Calculations on Pca2₁ Hf0.5Zr0.5O2 with 6.25% Ti on the cation sites ((111) epitaxial film, -2% biaxial strain, alloy modeled by one Hf15Zr15Ti2O64 SQS) with r2SCAN meta-GGA (remark: not checked against measurements) yield an orientationally averaged static dielectric constant, clamped cell of 24.1, a low-frequency dielectric constant along the growth direction at constant strain of 25.7, an orientationally averaged ε∞ of 5.01, a clamped static relative permittivity along a (long axis) of 21.0, a static dielectric tensor component ε22 at constant strain of 25.9 and a static dielectric constant along the polar c axis at fixed strain of 25.4.

With DFT-LDA, we obtain for the tetragonal (P42/nmc) phase of HfO2 doped with Y on 6.25% of cation sites, with 1.56% of the O sites vacant for charge compensation (+1% biaxial strain relative to the polar phase's (001) plane, lowest-energy orientation for this phase, one Hf30Y2O63 SQS cell) (remark: the same calculation in r2SCAN+rVV10 missed its lab check; the tetragonal cell is distorted, and is tetragonal only on average) an orientationally averaged static dielectric constant, clamped cell of 32.1, an out-of-plane static permittivity at fixed strain, fourfold axis in plane of 33.9, a smallest principal component of the clamped static dielectric tensor of 17.9, a middle eigenvalue of the static dielectric tensor at fixed strain of 28.6 and a largest principal static dielectric constant at fixed strain of 49.6.

Calculations on the tetragonal (P42/nmc) phase of ZrO2 doped with Y on 18.8% of cation sites, with 4.69% of the O sites vacant for charge compensation (zero external stress, random alloy modelled by one Zr26Y6O61 SQS) with DFT (PBEsol) (remark: the same calculation in r2SCAN+rVV10 missed its lab check; the tetragonal cell is distorted, and is tetragonal only on average; nearer to cubic than to tetragonal) yield an orientationally averaged static dielectric constant, clamped cell of 35.0, a smallest principal component of the clamped static dielectric tensor of 32.7, a middle eigenvalue of the static dielectric tensor at fixed strain of 35.3 and a largest principal static dielectric constant at fixed strain of 37.0.

With r2SCAN+rVV10 with PBEsol's Born charges and ε∞, we obtain for rutile TiO2 with 1 Ca for Ti and 2 F for O in 16 formula units (lowest arrangement found, stress-free, space group P1, the ideal rutile cell's axes a ≤ b, single domain at 0 K and fixed strain) (remark: this method missed its lab check; the rutile cell can't hold a distortion that may lower it; the cell is polar, so this may be a frozen ferroelectric's response; undoped rutile TiO2 comes out much too soft) an orientationally averaged static dielectric constant of 229, a static relative permittivity along the a axis of 208, a static permittivity in the b direction of 209 and a c-axis static κ of 270.

Calculations on Ba2ZrO4 (Ruddlesden-Popper) (monodomain epitaxial (001) film, misfit strain -2%, I4/mmm symmetry, a ≤ b in the ideal RP setting, at 0 K and constant strain) with DFT (PBEsol) (remark: not checked against measurements; its symmetry isn't settled) yield an orientationally averaged static dielectric constant of 33.2, an out-of-plane static κ of 24.6, a static relative permittivity along the a axis of 37.5, a static permittivity in the b direction of 37.5 and a c-axis static κ of 24.6.

Calculations on tetragonal (P42/nmc) HfO2 doped with 3.12 at.% Ti (cation basis) (zero external stress, random alloy modelled by one Hf31TiO64 SQS) with DFT-LDA (remark: the same calculation in r2SCAN+rVV10 missed its lab check; functionals disagree widely) yield an orientationally averaged static dielectric constant, clamped cell of 54.5, a smallest principal component of the clamped static dielectric tensor of 18.9, a middle eigenvalue of the static dielectric tensor at fixed strain of 71.4 and a largest principal static dielectric constant at fixed strain of 73.3.

Calculations on TiO2 anatase (epitaxial (001) film at +0.5% misfit strain, I41/amd symmetry, undistorted anatase axes with a ≤ b, single-domain state at 0 K, strain held fixed) with DFT-LDA (remark: the same calculation in r2SCAN+rVV10 missed its lab check) yield an orientationally averaged static dielectric constant of 48.6, an out-of-plane static κ of 27.3, a static relative permittivity along the a axis of 59.3, a static permittivity in the b direction of 59.3 and a c-axis static κ of 27.3.

Calculations on Al,Ta-codoped polar orthorhombic HfO2 (Pca2₁) with 3.12% Al and 3.12% Ta on the cation sites (zero external stress, random alloy modelled by one Hf30AlTaO64 SQS) with r2SCAN+rVV10 yield an orientationally averaged static dielectric constant, clamped cell of 21.5, a clamped static relative permittivity along a (long axis) of 18.9, a static dielectric tensor component ε22 at constant strain of 23.3 and a static dielectric constant along the polar c axis at fixed strain of 22.2.